First-principles data

surface-hydroxylated anatase TiO<sub>2</sub>(001) (4.7 OH_t/nm²), Ti atom (in ClHOTi; bonded to O and Cl, and to 2 O of the surface) of the adsorbed product of the step (O)2TiCl2* + H2O → (O)2TiCl(OH)* + HCl (earlier: TiCl4 binds at O-H and loses Cl as HCl, then the grafted group loses Cl as HCl to another O-H), adsorption density 0.78 nm⁻² by r²SCAN ΔSCF on r²SCAN+rVV10 geometries (remark: not checked against measurements; the real surface's full reconstruction is left out; the product may have lower forms; less sure for a transition metal in a compound) → core-level Ti 2p3/2 binding-energy shift (relative to Ti bonded to 4 Cl in gaseous TiCl4) -1.92 eV, initial-state part of the Ti 2p3/2 shift (relative to Ti bonded to 4 Cl in gaseous TiCl4) -0.99 eV, final-state (screening) part of the Ti 2p3/2 shift (relative to Ti bonded to 4 Cl in gaseous TiCl4) -0.93 eV